Calculated properties

When the Ni_Au defect in Y3Au2Al3 in P31m (1 in 6) is calculated with DFT-PBEsol, the near-Fermi-level density of states (DOS, window half-width ≈ 0.4 eV) is 0.631 states/eV per atom.
When the neutral In_i defect in BaZnIn in C2/m (24-atom cell) is calculated with DFT-HSE06, the near-Fermi-level density of states (DOS, window half-width ≈ 0.4 eV) is 0.447 states/eV per atom.
When FePt6 in Immm is calculated with MS-PBEl, the near-Fermi-level density of states (DOS, window half-width ≈ 0.4 eV) is 1.112 states/eV per atom, the spin polarisation of the electronic states near the Fermi level is -2.63 % and the maximum site-projected spin moment is 3.273 μB.
We ran DFT-PBEsol on a neutral B vacancy (8-fold site) in Ti3AlB4 in Pmmm (32-atom cell) and found that its near-Fermi-level density of states (DOS, window half-width ≈ 0.4 eV) is 0.407 states/eV per atom.
When the Se_Te defect in Sc7Te in Cmcm (1 in 4) is calculated with SG4, the near-Fermi-level density of states (DOS, window half-width ≈ 0.4 eV) is 1.346 states/eV per atom.
We ran rev-vdW-DF2 on Hf substituting for Sc (8-fold site) in Sc5Ge3 in P63/mcm (1 in 20) and found that its near-Fermi-level density of states (DOS, window half-width ≈ 0.4 eV) is 0.708 states/eV per atom.
When Cl substituting for F (site 2 of 3) in Pd2F5 in P-1 (1 in 20) is calculated with AM05, the near-Fermi-level density of states (DOS, window half-width ≈ 0.4 eV) is 0.509 states/eV per atom.
When the As_Ge defect (next to 5 Ge, 2 Mo and 3 W) in WMo4Ge10 in Fmmm (1 in 30) is calculated with DFT-r2SCAN, the near-Fermi-level density of states (DOS, window half-width ≈ 0.4 eV) is 0.218 states/eV per atom.
When VPd6Cu5 in C2/m is calculated with DFT-PBEsol, the near-Fermi-level density of states (DOS, window half-width ≈ 0.4 eV) is 0.649 states/eV per atom.
We ran HISS on ZrFe4SiGe in Cmmm and found that its near-Fermi-level density of states (DOS, window half-width ≈ 0.4 eV) is 0.313 states/eV per atom, its spin polarisation of the electronic states near the Fermi level is -34.35 % and its maximum site-projected spin moment is 3.152 μB.
When a neutral Sb vacancy in a sheet of TiSbSe4 (36-atom cell) is calculated with vdW-DF3-opt1, the near-Fermi-level density of states (DOS, window half-width ≈ 0.4 eV) is 0.334 states/eV per atom.
When Nb6Mn5Ru in Immm is calculated with DFT-r2SCAN, the near-Fermi-level density of states (DOS, window half-width ≈ 0.4 eV) is 0.442 states/eV per atom.
We ran DFT-HSE06 on the Cu_Zn defect in LaAu4ZnAl2 in R-3m (1 in 4) and found that its near-Fermi-level density of states (DOS, window half-width ≈ 0.4 eV) is 0.328 states/eV per atom.
We ran DFT-r2SCAN on Hf3Zr2TaN6 in P3m1 and found that its near-Fermi-level density of states (DOS, window half-width ≈ 0.4 eV) is 0.268 states/eV per atom.
When V4Cr3Ru in Pmmm is calculated with DFT-r2SCAN, the near-Fermi-level density of states (DOS, window half-width ≈ 0.4 eV) is 0.652 states/eV per atom.
We ran DFT-r2SCAN on fluorite-type nickel disilicide and found that its near-Fermi-level density of states (DOS, window half-width ≈ 0.4 eV) is 0.269 states/eV per atom.